Simulation summary

PdAuIn2 (Fm-3m), (110) surface, 9.4 Å film | PBEsol (remark: doubtful) | mean density of states in a window of roughly ±0.2 eV centred on EF: 0.379 states/eV per atom